Calculated properties

formula; symmetry; case; method; E_vac − E_CBM [eV]
α-F2Sn(10-1) slab; C2/c; outermost layer F, subsurface Sn, from the bulk band edges; DFT-r2SCAN; 2.1
BaCu2GeS4(10-12) slab; P3_121; outermost layer CuS2, subsurface Ge, from the bulk band edges; DFT-HSE06; 3.1